First-principles data

## Mg3ZnSe4 (space group P-43m)
vdW-DF2 results
volume per atom: 27.3 Å³/atom

## Ta3Fe2 (space group I4/mmm)
PET-OMat-S (machine-learned potential) results
volume per atom: 15.5 Å³/atom

## ZrGe (space group Pnma)
SevenNet-l3i5 (machine-learned potential) results
formation energy from the elements: -0.81 eV atom⁻¹

## hexagonal NbB2
r2SCAN results
crystal density: 6.867 g/cc
average distance from each atom to its closest neighbor: 2.008 Å
lattice constant a: 3.103 Å
unit-cell edge length c: 3.322 Å
average distance between Nb and its 12 nearest neighbours: 2.443 Å
experimental value: density = 6.97 g/cm³ (hexagonal), a = 3.086 Å (hexagonal)

## MnCaAsH (space group P4/nmm)
PBEsol results
lattice constant a: 3.787 Å
unit-cell edge length c: 8.148 Å
crystal density: 4.857 g/cc
average distance from each atom to its closest neighbor: 2.312 Å
average distance between As and its 4 nearest neighbours: 2.382 Å

## Ti2Rh (space group C2/m)
HSE06 results
DOS within ~0.4 eV of E_F: 0.635 states/eV per atom

## Ta4ReWMn2 (space group Pmm2)
TM results
remark: doubtful: it includes the strain energy of another functional's geometry
formation energy from the elements: -0.24 eV atom⁻¹

## SnInAu2 (space group P-3m1), (2+2) SL
r2SCAN results
DOS within ~0.4 eV of E_F: 0.327 states/eV per atom